{"compound": "4H-SiC", "space_group": "P63mc", "system": "Os on Si's site, 4H polytype, charge +2, spin 1, on the quasi-cubic site of Si, about C3v symmetry, nucleus: Si with 4 C at 1.86 to 1.94 Å, 3.11 Å from the atom with the most spin, mean of 3 alike", "method": "HSE06", "remark": "the isotropic part lacks core polarization", "²⁹Si HFC Axx (principal value of smallest magnitude) [MHz]": -16.6, "²⁹Si hyperfine parameter A2 (principal values ordered by magnitude) [MHz]": -17.0, "largest-magnitude principal component of A(²⁹Si) [MHz]": -25.7}
{"compound": "diamond cubic silicon", "space_group": "Fd-3m", "system": "Au–Sb defect pair (Au_Si–Sb_Si), charge 0, spin 1, about C3v symmetry, nucleus: Si with 4 Si at 2.35 to 2.37 Å, 3.83 Å from the atom with the most spin, mean of 6 alike", "method": "HSE06", "remark": "the ground state is unsure; the isotropic part lacks core polarization", "²⁹Si HFC Axx (principal value of smallest magnitude) [MHz]": -5.10, "²⁹Si hyperfine parameter A2 (principal values ordered by magnitude) [MHz]": -5.48, "largest-magnitude principal component of A(²⁹Si) [MHz]": -11.5}